- ordered Na0.5Li0.5TaS2 (P-3m1), -1% (0001) biaxial strain: PET-OMAD-S (machine-learned potential) average volume per atom 16.1 A^3/atom